Computed values

Calculations on LuCoF5 (C2/c) with GAM yield a largest spin moment on one atom of 2.723 μB. Calculations on Na2AuCoO4 (Pm) (at 8 GPa) with DFT (r2SCAN) yield a largest spin moment on one atom of 1.563 μB.